DFT results

Crystal & Symmetry & Case & Method & Remark & Fermi contact term for ⁶⁹Ga [MHz] & Dipolar hyperfine coupling T(⁶⁹Ga) (A∥ = A_iso + 2T) [MHz] \\
\hline
wurtzite GaN & P63mc & vacant Ga site paired with Mn on the Ga site, charge -2, spin 3/2, about Cs symmetry, nucleus: Ga with 4 N at 1.85 to 1.98 Å, 3.17 Å from the atom with the most spin, mean of 2 alike & hybrid DFT (HSE06) & may be spin-contaminated; the isotropic part lacks core polarization & 21.2 & 1.36 \\